Computed values

According to PBE, GdNO$_{5}$H$_{2}$ (P2$_{1}$, #4) has an a-axis length of 6.480 Å, a unit-cell parameter b of 3.758 Å, a unit-cell edge length c of 7.920 Å and an interaxial angle β of 95.54 degrees.